Within PBEsol, trigonal NbVN$_{2}$ (P3m1) is found to have an electrical resistivity at 300 K of 76 μΩ·cm.
Within PBEsol, orthorhombic WPd$_{2}$ (Immm) (biaxial ε$_{∥}$ = +3%, (001) plane) (remark: without LO-TO splitting) is found to have an ω$_{max}$(Γ) of 230 cm⁻¹.